Simulation summary

Calculations on tetragonal strontium bismuth bromide (Sr₈Bi₅Br) in I4̄ with r2SCAN+rVV10 yield a mean atomic volume of 36.6 Å^3/atom.